First-principles data

TaRu3 intermetallic (space group #221), neutral Ru monovacancy, Ta-rich limit, 32-atom supercell; DFT-r2SCAN (remark: doubtful: it includes the strain energy of another functional's geometry); defect formation energy 2.04 eV
yttrium scandium aluminum nitride YScAlN3 (space group #12), (100) slab, 14.4 Å slab; DFT (LDA); conduction band minimum below the vacuum level 2.69 eV
Sn2GeSi5 (space group #160), Bi at the Si position (next to 4 Si), 1/20 substitution; DFT-r2SCAN; substitution energy E_sub 1.11 eV
Pb4SnS3Te2 (space group #107); DFT-PBE (remark: doubtful: the gap is so narrow that the bands may be crossed or inverted); calculated lowest direct bandgap 0.072 eV
NbWCN (space group P3m1), (11-20) surface, 8.7 Å film; r2SCAN+SOC; density of states N(E) averaged over approximately E_F ± 0.2 eV 0.466 states/eV per atom
indium scandium nitride InSc2N3 (space group #71), (010) slab, 9.1 Å slab; DFT-PBEsol; surface energy per unit area 1.11 J m⁻²
chalcopyrite CuInS2 (space group #122), (110) slab, 5.9 Å slab; DFT-PBE; calculated lowest direct bandgap 0.926 eV [lab value: bulk CuInS2 (chalcopyrite, I-42d): band gap 1.5 eV (298 K)]
indium gallium aluminum arsenide InGa2AlAs4 (space group #8); DFT-PBE; θ_D from elastic constants 304.5 K
Ge2Sn3SiN8 (space group Cm); DFT-HSE06 (remark: doubtful: it includes the strain energy of another functional's geometry); enthalpy of mixing ΔH_mix from the R3m end members GeSi2N4 and GeSn2N4 62.26 meV/atom
cadmium zinc selenide CdZnSe2 (space group #156), (11-20) slab, 4.2 Å slab; DFT-PBE; surface energy per unit area 0.19 J m⁻²
BiSbSeTe2 (space group #12), 2D sheet, 2-layer slab; PBE+D3(BJ); VBM depth below vacuum 4.89 eV
silver selenide AgSe (space group #216), (110) slab, 14.8 Å slab; r2SCAN+D3(BJ); electron work function 6.04 eV
titanium molybdenum selenide TiMoSe4 (space group #187), Nb at the Ti position, 11.1% Nb substitution; GFN1-xTB (tight binding) (remark: doubtful: it relaxed to a cell whose proportions differ from the given one's by over 8%); density of states N(E) averaged over approximately E_F ± 0.4 eV 0.605 states/eV per atom
titanium zirconium tin oxide Ti2ZrSnO8 (space group #82); DFT-PBEsol (remark: doubtful); hole effective mass (harmonic mean over directions) 2.832 m0
RhIr3O8 (space group Cmmm), N substituting for O (site 2 of 3), 1 in 16; DFT-PBE (remark: doubtful: it includes the strain energy of another functional's geometry); substitution energy E_sub 1.68 eV
Cd3HgZn2Se6 (space group P3m1), neutral Zn vacancy (site 1 of 2), 36-atom cell, from the pure elements; PET-OMat-S (machine-learned potential); defect formation energy 2.77 eV
niobium molybdenum nitride NbMoN2 (space group #25); DFT-PBEsol; lattice constant a 2.836 Å; unit-cell parameter b 2.890 Å; cell length c 5.007 Å
yttrium scandium indium nitride Y3Sc2InN6 (space group #156); DFT-PBE; lattice constant a 3.372 Å; cell length c 16.29 Å
Bi2InSbTe6 (space group #8), neutral Te monovacancy (site 1 of 6), 30-atom simulation cell; PBE+D3(BJ); mean outward NN displacement Δr around the defect 0.292 Å; greatest distance moved by any host atom 0.298 Å
InGa3Se2S2 (space group #6); SevenNet-0+D3(BJ) (machine-learned potential) (remark: without LO-TO splitting); highest phonon wavenumber at q = 0 (without LO–TO splitting) 302 cm-1
Cu5Au4Zn3 (space group P321); DFT-PBEsol (remark: doubtful: it includes the strain energy of another functional's geometry); ΔH_f -0.05 eV atom⁻¹
Ti2Mo3 (space group C2/m), (100) surface, 19.0 Å film; PET-MAD-S 1.6 (machine-learned potential); surface energy per unit area 2.58 J m⁻²
zirconium oxide ZrO2 (space group #137), (100) slab, 5.3 Å slab; PET-OMat-S+D3(BJ) (machine-learned potential); surface energy per unit area 1.98 J m⁻² [lab value: ZrO2 (tetragonal, P42/nmc): mean surface energy 0.9 J/m² (nanostructure, surface enthalpy, nanocrystalline samples, area from XRD crystallite size, oxide melt solution calorimetry)]
strontium telluride SrTe2 (space group #205), (001) slab, 11.9 Å slab; HSE06@PBE; calculated VBM–CBM gap 2.25 eV
WSTe (space group #160), 2D sheet, 1 layer thick; rev-vdW-DF2; cleaving energy 0.49 J m⁻²
strontium silver antimonide SrAg4Sb2 (space group #166), (10-10) slab, 5.4 Å slab; DFT-r2SCAN; mean NN distance 2.827 Å; slab thickness between the outermost nuclei 6.107 Å; min. internuclear distance 2.644 Å
LiCd intermetallic, (111)-oriented slab, slab thickness of about 8 Å; DFT-PBEsol; density of states N(E) averaged over approximately E_F ± 0.2 eV 0.428 states/eV per atom
Y2In2AlGa3O12 (space group #146); DFT-PBE; hole effective mass (harmonic mean over directions) 1.952 m0
tungsten molybdenum selenide WMoSe4 (space group #187); LDA+SOC; K_0 54 GPa
BiSbTe3, neutral Bi-on-Sb antisite defect in a sheet, 20-atom supercell, elemental reference states; DFT (LDA) (remark: doubtful: it includes the strain energy of another functional's geometry); defect formation energy -0.26 eV
B1 AlN, (110) slab, 11.5 Å slab; MEAM (force field); surface energy per unit area 2.70 J m⁻²
Ca3Hg2 intermetallic, (100)-oriented slab, approx. thickness 8 Å, Tl instead of the outermost Hg; DFT-PBE; electron work function 3.09 eV